HfIn2SiO7 (space group Cm, monoclinic) was studied in GGA-PBEsol (remark: doubtful: it includes the strain energy of another functional's geometry), where its energy of mixing from In2Hf2O7 and In2Si2O7 in the C2/m structure equals 0.309 meV/atom.